First-principles data

Crystal  Case  Theory  Remark  Smallest Pt–Cl separation [Å]
gaseous PtCl4⁺  doublet, rearranged, cation of: platinum tetrachloride  ωB97X-D3(BJ)  a ground state's spin is unsure  2.131